Computed values

When Mg replacing W at the (114)[1-10] STGB in C11b WSi₂ (W substitutional site, 1.1 Å off the boundary plane, 1 solute/0.82 nm²) is calculated with r²SCAN (remark: not checked against measurements), the segregation energy from a substitutional site in bulk WSi2 (negative if bound) is -1.29 eV.